DFT results

optB88-vdW//rev-vdW-DF2 run on reaction Ru(CH3)Cp(CO)2* → Ru(cyclo[CCHCHCHCH])(CH3)(CO)2* + H* on Ru(0001) precovered with 6.3 CH3 per nm², 1.59 nm² cell (remark: the same calculation in rev-vdW-DF2 missed its lab check on clean surfaces' barriers; the layer rearranges into a higher form than its reference, and a lower one may exist; the search may have missed a lower arrangement of the layer; any barrier to entering the layer is left out) finished: energy of the transition state relative to the gas-phase reactant = -0.82 eV
rev-vdW-DF2 run on reaction MoCp2Cl2* → Mo(cyclo[CCHCHCHCH])CpCl2* + H* on Mo(110) precovered with 9.1 NH per nm², 1.75 nm² cell (remark: this method missed its lab check on clean surfaces' barriers; the layer has a lower arrangement that the search missed; the layer rearranges into a higher form than its reference, and a lower one may exist; the barrier may be too low, as DFT didn't follow the whole path; any barrier to entering the layer is left out) finished: energy of the transition state relative to the gas-phase reactant = -1.27 eV